Calculated properties

Calculations on the V5Ge(100) surface (Cmmm) (10.3 Å thin film) with PET-OMAD-S (machine-learned potential) yield a surface energy per unit area of 2.35 J m⁻².
With PET-OMat-S (machine-learned potential), we obtain for the (11-20) surface of Ti2InN (R-3m) (4.6 Å film) a surface energy per unit area of 1.71 J m⁻².